Simulation summary

[our DFT code (r2SCAN)] SnS with 10^18.6 sodium dopant atoms per cubic centimetre, synthesized at 400 °C with the anion share set to 1: log10 of the hole concentration in cm⁻³ = 19.79, chemical-potential supersaturation = -0.348 eV
[VASP (PBEsol)] 4H-SiC grown at T = 2000 °C with anion share 1 and doped with Al to 10^19.2 cm^-3: log10 of the hole concentration in cm⁻³ = 18.44, acceptor binding energy = 0.160 eV, common logarithm of the solubility per cubic centimeter = 20.53, chemical-potential supersaturation = -1.05 eV
[our DFT code (r2SCAN)] WS2 with 10^18 niobium dopant atoms per cubic centimetre, synthesized at 1100 °C with the anion share set to 0.1: log10 of the hole concentration in cm⁻³ = 17.55, acceptor binding energy = 0.110 eV, common logarithm of the solubility per cubic centimeter = 20.44, chemical-potential supersaturation = -1.13 eV
[VASP (PBEsol with hybrid band edges)] SnSe doped to 10^18.1 cm⁻³ with potassium, grown at 700 °C in 10^−4 bar of hydrogen with the anion chemical potential a fraction 1 of the way from the anion-poor to the anion-rich limit, and subsequently annealed at 350 °C: log10 of the hole concentration in cm⁻³ = 19.76, log₁₀(compensating charge density/cm⁻³) = 15.94